Calculated properties

At the LAK on r²SCAN geometries level, F-43m GaAs containing 6.9×10²⁰ cm⁻³ of Ge_Ga defects (3.12% of Ga sites) (periodically repeated neutral dopants, lattice constants fixed at the undoped r2SCAN values, no SOC) (remark: not checked against measurements) shows a VBM energy of the doped crystal relative to the pristine VBM, after alignment at the host cores of -0.035 eV, a band-unfolding weight of the VBM state of 100 % and an atom-projected weight of Ge at the valence band edge EV of 0.6 %.
According to DFT-r2SCAN, InAs (F-43m) with 6.25% of the In atoms replaced by Y (1.1×10²¹ cm⁻³) (regular array of uncharged dopant atoms, r2SCAN+rVV10-optimized cell of the undoped host, spin-orbit effects omitted) (remark: not checked against measurements) has a VBM energy of the doped crystal relative to the pristine VBM, after alignment at the host cores of -0.131 eV, a band-unfolding weight of the VBM state of 93 %, an atom-projected weight of Y at the valence band edge EV of 4.6 %, an energy shift of the bottom of the conduction band on doping, with the cores of the host atoms lined up of 0.208 eV, a retained spectral weight at the conduction band minimum (CBM) of 88 % and a fraction of the conduction band edge state on yttrium of 1.3 %.
At the DFT-r2SCAN level, Sn-substituted In2O3 (Ia-3, 6.25% of the In sublattice, dopant concentration 1.9×10²¹ cm⁻³) (neutral impurity under periodic boundary conditions, site surrounded by 6 O, site-symmetry group -3, cell held at the undoped r2SCAN lattice, without spin-orbit coupling) (remark: not checked against measurements; another form is close in energy, and other methods may prefer it) shows a VBM energy of the doped crystal relative to the pristine VBM, after alignment at the host cores of -0.082 eV, a band-unfolding weight of the VBM state of 96 %, an atom-projected weight of Sn at the valence band edge EV of 0.4 %, an energy shift of the bottom of the conduction band on doping, with the cores of the host atoms lined up of -0.162 eV, a retained spectral weight at the conduction band minimum (CBM) of 98 % and a fraction of the conduction band edge state on tin of 4.2 %.
At the LAK on r²SCAN geometries level, F-43m SiGe containing 3.7×10²⁰ cm⁻³ of In_Si defects (1.56% of Si sites) (non-SOC calculation, ordered alloy host at its undoped r2SCAN lattice constants, periodic neutral impurity array) (remark: not checked against measurements) shows a VBM energy of the doped crystal relative to the pristine VBM, after alignment at the host cores of 0.132 eV, a band-unfolding weight of the VBM state of 83 %, an atom-projected weight of In at the valence band edge EV of 5.5 %, an energy shift of the bottom of the conduction band on doping, with the cores of the host atoms lined up of 0.025 eV, a retained spectral weight at the conduction band minimum (CBM) of 99 % and a fraction of the conduction band edge state on indium of 0.5 %.
At the TASK on r²SCAN geometries level, F-43m InP containing 6.1×10²⁰ cm⁻³ of C_P defects (3.12% of P sites) (regular array of uncharged dopant atoms, r2SCAN+rVV10-optimized cell of the undoped host, spin-orbit effects omitted) (remark: not checked against measurements) shows a VBM energy of the doped crystal relative to the pristine VBM, after alignment at the host cores of 0.052 eV, a band-unfolding weight of the VBM state of 99 %, an atom-projected weight of C at the valence band edge EV of 2.9 %, an energy shift of the bottom of the conduction band on doping, with the cores of the host atoms lined up of -0.107 eV, a retained spectral weight at the conduction band minimum (CBM) of 91 % and a fraction of the conduction band edge state on carbon of 3.6 %.
At the DFT-r2SCAN level, 1.56 at.% Tl-substituted Si (Fd-3m, impurity density 7.7×10²⁰ cm⁻³) (periodically repeated neutral dopants, lattice constants fixed at the undoped r2SCAN values, no SOC) (remark: not checked against measurements) shows a VBM energy of the doped crystal relative to the pristine VBM, after alignment at the host cores of 0.237 eV, a band-unfolding weight of the VBM state of 78 %, an atom-projected weight of Tl at the valence band edge EV of 10 %, an energy shift of the bottom of the conduction band on doping, with the cores of the host atoms lined up of 0.050 eV, a retained spectral weight at the conduction band minimum (CBM) of 97 % and a fraction of the conduction band edge state on thallium of 1.7 %.
At the r²SCAN on r²SCAN+rVV10 geometries level, 2H-WS2 (P63/mmc) with P on 2.08% of the S sites (7.7×10²⁰ cm⁻³) (bulk layered crystal, periodic array of neutral dopants, at the undoped r2SCAN+rVV10 lattice, no spin-orbit coupling) (remark: not checked against measurements) shows a VBM energy of the doped crystal relative to the pristine VBM, after alignment at the host cores of 0.099 eV, a band-unfolding weight of the VBM state of 95 %, an atom-projected weight of P at the valence band edge EV of 3.6 %, an energy shift of the bottom of the conduction band on doping, with the cores of the host atoms lined up of 0.026 eV, a retained spectral weight at the conduction band minimum (CBM) of 98 % and a fraction of the conduction band edge state on phosphorus of 0.2 %.
According to HSE06 on r²SCAN geometries, Ge (Fd-3m) with Al on 1.56% of the Ge sites (6.8×10²⁰ cm⁻³) (periodic array of neutral dopants, at the undoped r2SCAN lattice, no spin-orbit coupling, conduction band edge taken at L) (remark: not checked against measurements) has a VBM energy of the doped crystal relative to the pristine VBM, after alignment at the host cores of 0.092 eV, a band-unfolding weight of the VBM state of 98 %, an atom-projected weight of Al at the valence band edge EV of 1.2 %, an energy shift of the bottom of the conduction band on doping, with the cores of the host atoms lined up of 0.060 eV, a retained spectral weight at the conduction band minimum (CBM) of 96 % and a fraction of the conduction band edge state on aluminum of 0.5 %.
At the HSE06 on r²SCAN+rVV10 geometries level, 2H-WS2:Nb (P63/mmc, 12.5% W-site substitution, [Nb] = 2.3×10²¹ cm⁻³) (bulk layered material, ordered neutral dopants, lattice constants fixed at pristine r2SCAN+rVV10 values, SOC neglected) (remark: not checked against measurements) shows a VBM energy of the doped crystal relative to the pristine VBM, after alignment at the host cores of 0.321 eV, a band-unfolding weight of the VBM state of 94 %, an atom-projected weight of Nb at the valence band edge EV of 12 %, an energy shift of the bottom of the conduction band on doping, with the cores of the host atoms lined up of 0.112 eV, a retained spectral weight at the conduction band minimum (CBM) of 95 % and a fraction of the conduction band edge state on niobium of 2.6 %.
According to DFT-r2SCAN, InGaZnO4 (R3m) with Nb on 25% of the Ga sites (3.1×10²¹ cm⁻³) (crystal with Ga and Zn in separate layers, periodic array of neutral dopants, at the undoped r2SCAN lattice, site symmetry m, no spin-orbit coupling) (remark: not checked against measurements; another form is close in energy, and other methods may prefer it; dopant states pin the Fermi level, so the carrier count is an estimate) has a VBM energy of the doped crystal relative to the pristine VBM, after alignment at the host cores of -0.123 eV, a band-unfolding weight of the VBM state of 95 %, an atom-projected weight of Nb at the valence band edge EV of 0.9 %, an exchange splitting of the valence band maximum (minority minus majority spin) of 0.026 eV, an energy shift of the bottom of the conduction band on doping, with the cores of the host atoms lined up of 0.070 eV and a retained spectral weight at the conduction band minimum (CBM) of 90 %.
At the HSE06 on r²SCAN geometries level, InAs (F-43m) with P on 6.25% of the As sites (1.1×10²¹ cm⁻³) (periodic array of neutral dopants, at the undoped r2SCAN+rVV10 lattice, no spin-orbit coupling) (remark: not checked against measurements) shows a VBM energy of the doped crystal relative to the pristine VBM, after alignment at the host cores of -0.023 eV, a band-unfolding weight of the VBM state of 100 %, an atom-projected weight of P at the valence band edge EV of 3.9 %, an energy shift of the bottom of the conduction band on doping, with the cores of the host atoms lined up of -0.001 eV, a retained spectral weight at the conduction band minimum (CBM) of 100 % and a fraction of the conduction band edge state on phosphorus of 3.1 %.
According to LAK on r²SCAN geometries, Se-doped ZnO (P63mc, 1.39% of O sites substituted, 5.9×10²⁰ cm⁻³) (periodically repeated neutral dopants, lattice constants fixed at the undoped r2SCAN values, no SOC) (remark: not checked against measurements) has a VBM energy of the doped crystal relative to the pristine VBM, after alignment at the host cores of 0.037 eV, a band-unfolding weight of the VBM state of 93 %, an atom-projected weight of Se at the valence band edge EV of 8.2 %, an energy shift of the bottom of the conduction band on doping, with the cores of the host atoms lined up of 0.054 eV, a retained spectral weight at the conduction band minimum (CBM) of 98 % and a fraction of the conduction band edge state on selenium of 0.7 %.
At the LAK on r²SCAN geometries level, 4H-SiC (P63mc) with B on 6.25% of the Si sites (3.0×10²¹ cm⁻³) (periodic array of neutral dopants, site beside 4 C (hexagonal), at the undoped r2SCAN lattice, site symmetry 3m, no spin-orbit coupling) (remark: not checked against measurements; another form is close in energy, and other methods may prefer it) shows a VBM energy of the doped crystal relative to the pristine VBM, after alignment at the host cores of 0.327 eV, a band-unfolding weight of the VBM state of 86 %, an atom-projected weight of B at the valence band edge EV of 3.7 %, an energy shift of the bottom of the conduction band on doping, with the cores of the host atoms lined up of 0.237 eV, a retained spectral weight at the conduction band minimum (CBM) of 98 % and a fraction of the conduction band edge state on boron of 0.7 %.
At the HSE06 on r²SCAN geometries level, phosphorus-doped 4H-SiC (P6_3mc) containing 1.0×10²¹ cm⁻³ of substitutional P_Si (2.08% of that sublattice) (periodically repeated neutral dopants, k site coordinated by 4 C, r2SCAN lattice constants of the pristine host, site symmetry 3m, no SOC) (remark: not checked against measurements; another form is close in energy, and other methods may prefer it) shows a VBM energy of the doped crystal relative to the pristine VBM, after alignment at the host cores of -0.034 eV, a band-unfolding weight of the VBM state of 99 %, an atom-projected weight of P at the valence band edge EV of 0.5 %, an energy shift of the bottom of the conduction band on doping, with the cores of the host atoms lined up of -0.061 eV, a retained spectral weight at the conduction band minimum (CBM) of 99 % and a fraction of the conduction band edge state on phosphorus of 3.1 %.
At the HSE06 on r²SCAN geometries level, F-43m SiGe containing 3.7×10²⁰ cm⁻³ of Bi_Si defects (1.56% of Si sites) (non-SOC calculation, ordered alloy host at its undoped r2SCAN lattice constants, periodic neutral impurity array) (remark: not checked against measurements) shows a VBM energy of the doped crystal relative to the pristine VBM, after alignment at the host cores of -0.012 eV, a band-unfolding weight of the VBM state of 99 %, an atom-projected weight of Bi at the valence band edge EV of 1.4 %, an energy shift of the bottom of the conduction band on doping, with the cores of the host atoms lined up of -0.052 eV, a retained spectral weight at the conduction band minimum (CBM) of 93 % and a fraction of the conduction band edge state on bismuth of 3.5 %.
According to DFT-r2SCAN, boron-doped 4H-SiC (P6_3mc) containing 1.0×10²¹ cm⁻³ of substitutional B_C (2.08% of that sublattice) (periodically repeated neutral dopants, k site coordinated by 4 Si, r2SCAN lattice constants of the pristine host, site symmetry 3m, no SOC) (remark: not checked against measurements; another form is close in energy, and other methods may prefer it) has a VBM energy of the doped crystal relative to the pristine VBM, after alignment at the host cores of 0.206 eV, a band-unfolding weight of the VBM state of 77 %, an atom-projected weight of B at the valence band edge EV of 10 %, an energy shift of the bottom of the conduction band on doping, with the cores of the host atoms lined up of 0.072 eV, a retained spectral weight at the conduction band minimum (CBM) of 99 % and a fraction of the conduction band edge state on boron of 0.5 %.
At the TASK on r²SCAN geometries level, F-43m GaAs containing 6.9×10²⁰ cm⁻³ of Si_Ga defects (3.12% of Ga sites) (periodically repeated neutral dopants, lattice constants fixed at the undoped r2SCAN values, no SOC) (remark: not checked against measurements) shows a VBM energy of the doped crystal relative to the pristine VBM, after alignment at the host cores of -0.057 eV, a band-unfolding weight of the VBM state of 99 %, an atom-projected weight of Si at the valence band edge EV of 0.3 %, an energy shift of the bottom of the conduction band on doping, with the cores of the host atoms lined up of -0.123 eV, a retained spectral weight at the conduction band minimum (CBM) of 88 % and a fraction of the conduction band edge state on silicon of 4.3 %.
According to TASK on r²SCAN geometries, InGaZnO4:Tl (R3m, 11.1% substitution on the Ga site, [Tl] = 1.4×10²¹ cm⁻³) (Ga/Zn layer-ordered crystal, periodic neutral dopants, pristine r2SCAN cell, no SOC) (remark: not checked against measurements) has a VBM energy of the doped crystal relative to the pristine VBM, after alignment at the host cores of 0.031 eV, a band-unfolding weight of the VBM state of 96 %, an atom-projected weight of Tl at the valence band edge EV of 0.1 %, an energy shift of the bottom of the conduction band on doping, with the cores of the host atoms lined up of -0.289 eV, a retained spectral weight at the conduction band minimum (CBM) of 92 % and a fraction of the conduction band edge state on thallium of 14 %.
At the LAK on r²SCAN geometries level, Ge-doped 3C-SiC (F-43m, 4.5×10²⁰ cm⁻³, 0.926% of Si sites substituted) (periodically repeated neutral dopants, lattice constants fixed at the undoped r2SCAN values, no SOC) (remark: not checked against measurements) shows a VBM energy of the doped crystal relative to the pristine VBM, after alignment at the host cores of 0.003 eV, a band-unfolding weight of the VBM state of 100 %, an atom-projected weight of Ge at the valence band edge EV of 0.4 %, an energy shift of the bottom of the conduction band on doping, with the cores of the host atoms lined up of 0.006 eV, a retained spectral weight at the conduction band minimum (CBM) of 100 % and a fraction of the conduction band edge state on germanium of 0.7 %.
At the HSE06 on r²SCAN geometries level, 1.85 at.% Te-substituted Si (Fd-3m, impurity density 9.2×10²⁰ cm⁻³) (periodically repeated neutral dopants, lattice constants fixed at the undoped r2SCAN values, no SOC) (remark: not checked against measurements) shows a VBM energy of the doped crystal relative to the pristine VBM, after alignment at the host cores of -0.098 eV, a band-unfolding weight of the VBM state of 97 %, an atom-projected weight of Te at the valence band edge EV of 3.2 %, an energy shift of the bottom of the conduction band on doping, with the cores of the host atoms lined up of -0.206 eV, a retained spectral weight at the conduction band minimum (CBM) of 83 % and a fraction of the conduction band edge state on tellurium of 8.3 %.
At the HSE06 on r²SCAN geometries level, SiGe (F-43m) with 6.25% of the Si atoms replaced by Sb (1.5×10²¹ cm⁻³) (non-SOC calculation, ordered alloy host at its undoped r2SCAN lattice constants, periodic neutral impurity array) (remark: not checked against measurements) shows a VBM energy of the doped crystal relative to the pristine VBM, after alignment at the host cores of -0.074 eV, a band-unfolding weight of the VBM state of 98 %, an atom-projected weight of Sb at the valence band edge EV of 5.8 %, an energy shift of the bottom of the conduction band on doping, with the cores of the host atoms lined up of -0.142 eV, a retained spectral weight at the conduction band minimum (CBM) of 97 % and a fraction of the conduction band edge state on antimony of 8.4 %.
At the HSE06 on r²SCAN geometries level, F-43m SiGe containing 7.3×10²⁰ cm⁻³ of Ga_Si defects (3.12% of Si sites) (non-SOC calculation, ordered alloy host at its undoped r2SCAN lattice constants, periodic neutral impurity array) (remark: not checked against measurements) shows a VBM energy of the doped crystal relative to the pristine VBM, after alignment at the host cores of 0.136 eV, a band-unfolding weight of the VBM state of 96 %, an atom-projected weight of Ga at the valence band edge EV of 3.5 %, an energy shift of the bottom of the conduction band on doping, with the cores of the host atoms lined up of 0.055 eV, a retained spectral weight at the conduction band minimum (CBM) of 99 % and a fraction of the conduction band edge state on gallium of 1.0 %.
At the HSE06 on r²SCAN geometries level, heavily gallium-doped 3C-SiC (F-43m, doping concentration 1.5×10²¹ cm⁻³, 3.12% Si-site substitution) (periodically repeated neutral dopants, lattice constants fixed at the undoped r2SCAN values, no SOC) (remark: not checked against measurements) shows a VBM energy of the doped crystal relative to the pristine VBM, after alignment at the host cores of 0.172 eV, a band-unfolding weight of the VBM state of 88 %, an atom-projected weight of Ga at the valence band edge EV of 4.6 %, an energy shift of the bottom of the conduction band on doping, with the cores of the host atoms lined up of 0.106 eV, a retained spectral weight at the conduction band minimum (CBM) of 98 % and a fraction of the conduction band edge state on gallium of 2.1 %.
At the TASK on r²SCAN geometries level, β-Ga2O3 (C2/m) with H on 1.67% of the O sites (9.5×10²⁰ cm⁻³) (periodic array of neutral dopants, site beside 3 Ga (1 of them tetrahedral), at the undoped r2SCAN lattice, site symmetry m, no spin-orbit coupling) (remark: not checked against measurements; another form is close in energy, and other methods may prefer it) shows a VBM energy of the doped crystal relative to the pristine VBM, after alignment at the host cores of -0.026 eV, a band-unfolding weight of the VBM state of 93 %, an atom-projected weight of H at the valence band edge EV of 0.1 %, an energy shift of the bottom of the conduction band on doping, with the cores of the host atoms lined up of 0.056 eV, a retained spectral weight at the conduction band minimum (CBM) of 96 % and a fraction of the conduction band edge state on hydrogen of 0.9 %.
According to LAK on r²SCAN geometries, F-43m GaAs containing 3.4×10²⁰ cm⁻³ of Bi_As defects (1.56% of As sites) (periodically repeated neutral dopants, lattice constants fixed at the undoped r2SCAN values, no SOC) (remark: not checked against measurements) has a VBM energy of the doped crystal relative to the pristine VBM, after alignment at the host cores of 0.059 eV, a band-unfolding weight of the VBM state of 93 %, an atom-projected weight of Bi at the valence band edge EV of 5.4 %, an energy shift of the bottom of the conduction band on doping, with the cores of the host atoms lined up of 0.005 eV, a retained spectral weight at the conduction band minimum (CBM) of 98 % and a fraction of the conduction band edge state on bismuth of 0.4 %.
According to DFT-r2SCAN, Ti-substituted ZnO (P63mc, Zn-site dopant fraction 2.78%, dopant concentration 1.2×10²¹ cm⁻³) (periodically repeated neutral dopants, lattice constants fixed at the undoped r2SCAN values, no SOC) (remark: not checked against measurements) has a VBM energy of the doped crystal relative to the pristine VBM, after alignment at the host cores of -0.009 eV, a band-unfolding weight of the VBM state of 81 %, an atom-projected weight of Ti at the valence band edge EV of 0.1 %, an energy shift of the bottom of the conduction band on doping, with the cores of the host atoms lined up of -0.029 eV, a retained spectral weight at the conduction band minimum (CBM) of 98 % and a fraction of the conduction band edge state on titanium of 0.8 %.
According to LAK on r²SCAN geometries, Sn-doped 3C-SiC (F-43m, 7.6×10²⁰ cm⁻³, 1.56% of Si sites substituted) (periodically repeated neutral dopants, lattice constants fixed at the undoped r2SCAN values, no SOC) (remark: not checked against measurements) has a VBM energy of the doped crystal relative to the pristine VBM, after alignment at the host cores of 0.020 eV, a band-unfolding weight of the VBM state of 94 %, an atom-projected weight of Sn at the valence band edge EV of 2.3 %, an energy shift of the bottom of the conduction band on doping, with the cores of the host atoms lined up of 0.003 eV, a retained spectral weight at the conduction band minimum (CBM) of 99 % and a fraction of the conduction band edge state on tin of 2.1 %.
At the LAK on r²SCAN geometries level, Si3Ge (P-4m2) at a substitutional Sn doping level of 1.5×10²¹/cm³ (4.17% of Si positions) (ordered alloy, periodic array of neutral dopants, site beside 2 Si and 2 Ge, at the undoped r2SCAN lattice, site symmetry mm2, no spin-orbit coupling) (remark: not checked against measurements; another form is close in energy, and other methods may prefer it) shows a VBM energy of the doped crystal relative to the pristine VBM, after alignment at the host cores of 0.076 eV, a band-unfolding weight of the VBM state of 95 %, an atom-projected weight of Sn at the valence band edge EV of 7.5 %, an energy shift of the bottom of the conduction band on doping, with the cores of the host atoms lined up of -0.005 eV, a retained spectral weight at the conduction band minimum (CBM) of 98 % and a fraction of the conduction band edge state on tin of 3.4 %.
At the TASK on r²SCAN geometries level, Sr-substituted ZnO (P63mc, Zn-site dopant fraction 2.78%, dopant concentration 1.2×10²¹ cm⁻³) (periodically repeated neutral dopants, lattice constants fixed at the undoped r2SCAN values, no SOC) (remark: not checked against measurements) shows a VBM energy of the doped crystal relative to the pristine VBM, after alignment at the host cores of 0.020 eV, a band-unfolding weight of the VBM state of 93 %, an atom-projected weight of Sr at the valence band edge EV of 0.2 %, an energy shift of the bottom of the conduction band on doping, with the cores of the host atoms lined up of 0.094 eV, a retained spectral weight at the conduction band minimum (CBM) of 95 % and a fraction of the conduction band edge state on strontium of 0.6 %.
According to DFT-r2SCAN, SiGe (F-43m) with Pb on 6.25% of the Ge sites (1.5×10²¹ cm⁻³) (ordered alloy, periodic array of neutral dopants, at the undoped r2SCAN lattice, no spin-orbit coupling) (remark: not checked against measurements) has a VBM energy of the doped crystal relative to the pristine VBM, after alignment at the host cores of 0.089 eV, a band-unfolding weight of the VBM state of 95 %, an atom-projected weight of Pb at the valence band edge EV of 6.4 %, an energy shift of the bottom of the conduction band on doping, with the cores of the host atoms lined up of -0.001 eV, a retained spectral weight at the conduction band minimum (CBM) of 97 % and a fraction of the conduction band edge state on lead of 4.7 %.
According to HSE06 on r²SCAN geometries, Sb-substituted 4H-SiC (P63mc, dopant concentration 7.6×10²⁰ cm⁻³, 1.56% of Si positions) (ordered array of neutral impurities on hexagonal (h) sites, 4 nearest-neighbor C, pure host's r2SCAN lattice, local symmetry 3m, spin-orbit coupling neglected) (remark: not checked against measurements; another form is close in energy, and other methods may prefer it) has a VBM energy of the doped crystal relative to the pristine VBM, after alignment at the host cores of -0.029 eV, a band-unfolding weight of the VBM state of 99 %, an atom-projected weight of Sb at the valence band edge EV of 0.6 %, an energy shift of the bottom of the conduction band on doping, with the cores of the host atoms lined up of -0.076 eV, a retained spectral weight at the conduction band minimum (CBM) of 97 % and a fraction of the conduction band edge state on antimony of 5.9 %.